Simulation summary

crystal, space group, system, theory, remark, result, experimental value
tetragonal Ba4 P2 S1, "I4_1/amd, no. 141", "neutral barium vacancy, 28-atom supercell", DD-r2SCANH, "doubtful: the k-mesh, or the interpolation on it, may be too coarse", calculated maximum bandgap in the neighbourhood of the Fermi energy 0.912 eV; calculated highest occupied to lowest unoccupied eigenvalue gap 0.912 eV, -
stannite CZGSe, -, "chromium at the copper position, 1-in-8 replacement", HSE06 hybrid DFT, -, calculated maximum bandgap in the neighbourhood of the Fermi energy 0.204 eV; calculated highest occupied to lowest unoccupied eigenvalue gap 0.204 eV, undoped Cu2ZnGeSe4 (tetragonal): band gap = 1.63 eV
chalcopyrite-type ZGP, -, "nickel at the zinc position, 1-in-8 replacement", DSH, doubtful, calculated maximum bandgap in the neighbourhood of the Fermi energy 0.661 eV; calculated highest occupied to lowest unoccupied eigenvalue gap 0.000 eV; total spin moment ms of the cell 2 μ_B; maximum spin magnetic moment on a single atom 1.341 μ_B, "undoped ZnGeP2 (chalcopyrite, I-42d): band gap = 2.2 eV (0 K, direct)"
rhombohedral cadmium cyanamide (CdCN2), "R-3m, no. 166", "gallium at the cadmium position, 25% Ga substitution", rev-vdW-DF2, -, calculated maximum bandgap in the neighbourhood of the Fermi energy 0.648 eV; calculated highest occupied to lowest unoccupied eigenvalue gap 0.000 eV, -